{"formula": "BaCrS3", "sg": "Pnma", "xc": "r2SCAN meta-GGA", "largest spin moment within a sphere [μB]": 2.20, "mean spin splitting in the top 1 eV of filled states [eV]": 0.024, "mean spin splitting in the bottom 1 eV of empty states [eV]": 0.013, "largest spin polarisation of a current [%]": 9, "best other order less best altermagnet [meV per magnetic atom]": 18}
{"formula": "BiMnAlO5", "sg": "Pbam", "xc": "r2SCAN+U", "largest spin moment within a sphere [μB]": 2.58, "best other order less best altermagnet [meV per magnetic atom]": -7.0}
{"formula": "V7Rh6", "sg": "R-3m", "xc": "r2SCAN meta-GGA", "largest spin moment within a sphere [μB]": 1.71}
{"formula": "Rh2VIn", "sg": "P4/mmm", "xc": "r2SCAN meta-GGA", "largest spin moment within a sphere [μB]": 0.94}
{"formula": "Sc5Co4Rh", "sg": "P4/mmm", "xc": "r2SCAN meta-GGA", "largest spin moment within a sphere [μB]": 1.22}
{"formula": "CaFe2I8", "sg": "C2/m", "xc": "r2SCAN+U+rVV10", "largest spin moment within a sphere [μB]": 3.81}
{"formula": "technetium tetrabromide", "sg": "Pbca", "xc": "r2SCAN+rVV10", "largest spin moment within a sphere [μB]": 1.98, "best other order less best altermagnet [meV per magnetic atom]": -4.3}
{"formula": "Na2NpI6", "sg": "R-3", "xc": "r2SCAN+rVV10", "largest spin moment within a sphere [μB]": 3.16}
{"formula": "PbCu6O2(SeO3)2Cl5", "sg": "C2/m", "xc": "r2SCAN+U+rVV10", "largest spin moment within a sphere [μB]": 0.69, "best other order less best altermagnet [meV per magnetic atom]": -6.2}
{"formula": "potassium nickel phosphate", "sg": "Pna21", "xc": "r2SCAN+U", "largest spin moment within a sphere [μB]": 1.69, "mean spin splitting in the top 1 eV of filled states [eV]": 0.014, "mean spin splitting in the bottom 1 eV of empty states [eV]": 0.007, "best other order less best altermagnet [meV per magnetic atom]": 0.8}
{"formula": "EuAuCd", "sg": "Pnma", "xc": "r2SCAN meta-GGA", "largest spin moment within a sphere [μB]": 6.84, "best other order less best altermagnet [meV per magnetic atom]": -8.0}
{"formula": "Sc3Co2Ga4", "sg": "C2/m", "xc": "r2SCAN meta-GGA", "largest spin moment within a sphere [μB]": 1.33}
{"formula": "Na2CeTiSe4", "sg": "P2/m", "xc": "r2SCAN meta-GGA", "largest spin moment within a sphere [μB]": 0.99}
{"formula": "Gd2WO6", "sg": "P2/c", "xc": "r2SCAN meta-GGA", "largest spin moment within a sphere [μB]": 6.88, "best other order less best altermagnet [meV per magnetic atom]": -0.6}
{"formula": "La2V3Ge4", "sg": "P21/c", "xc": "r2SCAN meta-GGA", "largest spin moment within a sphere [μB]": 1.98, "best other order less best altermagnet [meV per magnetic atom]": -22}
{"formula": "MgV2I6", "sg": "C2/m", "xc": "r2SCAN+U+rVV10", "largest spin moment within a sphere [μB]": 2.71}